formula; symmetry; system; observed; theory; remark; effective mass of electrons [m0]
tetragonal cuprous mercuric iodide; -; (100) plane strained biaxially by +2.4%, remaining dimensions unchanged; -; r²SCAN; -; 0.25
orthorhombic AlBAs2; #24; -3% [001] uniaxial strain; -; GGA-PBEsol; -; 0.35
trigonal ScIn2GaN4; #156; +1.2% biaxial strain parallel to (0001); -; GLLB-SC; -; 0.17
GaAlN2; R3m; +3% biaxial strain in the (0001) plane, other dimensions held; -; DFT-LDA; -; 0.21
SnCd3Br8; P-6m2; -; -; DFT-LDA; doubtful; 0.93
glaserite-type K3NaSe2O8; -; -1.5% [1-100] uniaxial strain; -; SCAN; -; 0.56
cristobalite-type BPO4; I-4; -; -; PBE+D3(BJ); -; 0.58
rhombohedral SbFeO3; #160; -1.5% [0001] uniaxial strain; -; GGA-PBE; -; 2.98
monoclinic ZrO2; P21/c; +2% uniaxial strain along [001], other dimensions held; -; GGA-PBE; -; 1.61
monoclinic Ga3AlN4; #6; sheared by +1.5% between the [010] and [001] axes; -; DFT-LDA; -; 0.21
monoclinic Mg3GeO4; #8; -; -; DFT-LDA; -; 0.42
trigonal CdZn3Te4; #156; +2.4% biaxial strain parallel to (0001); -; r²SCAN; -; 0.14
triclinic SiO2 (silicon dioxide); #1; (001) plane strained biaxially by +2%, remaining dimensions unchanged; SiO2 (amorphous): electron mass 0.5 m_e (film, tunnelling effective mass, thermally grown thin oxide, Fowler-Nordheim tunnelling); GGA-PBEsol; -; 0.58
rhombohedral GeSi9; #160; -; -; GGA-PBEsol; -; 0.26
cubic K2CuAsCl6; #225; -; -; GGA-PBE; -; 0.35
rhombohedral La4HfZr2O12; #148; +1% [11-20] uniaxial strain; -; GGA-PBE; -; 1.32